The reaction Si-H* + CoCp2 → Si-Co(C5H5)* + CpH (ligand exchange on a hydrogen-ended surface) on Si(100)-(2×1) with H-Si-Si-H surface dimers (cell cross-section 1.18 nm² parallel to the surface) was studied in r2SCAN+rVV10 (remark: not checked against measurements), where its adsorption energy of the reactant before it reacts (negative values mean binding) equals -0.53 eV, its E_rxn at the most stable site found (separated products vs. separated reactants) equals 0.48 eV and its energy change from separated reactants to products still adsorbed on the surface equals 0.20 eV.